[r2SCAN+rVV10] a free-standing (111) film of 5 cation layers cut from monoclinic (P21/c) HfO2, bare (remark: the same calculation in HSE06 missed its lab check; the k-mesh can miss a band edge): ionization energy from the bulk VBM averaged over both surfaces = 7.36 eV
[one-shot HSE06 on r2SCAN+rVV10 orbitals and geometries] free-standing (110) slab of monoclinic (P21/c) ZrO₂ with 8 cation layers, 1 HF(ads) per side per cell, cell area 39 Å² (remark: this method missed its lab check; sensitive to the arrangement of H; the k-mesh can miss a band edge): ionization energy from the bulk VBM averaged over both surfaces = 8.38 eV